NbTaN$_{2}$ (Imm2) ((001) plane strained biaxially by -3%) was studied in DFT-PBEsol, where its volume equals 10.2 Å³/atom.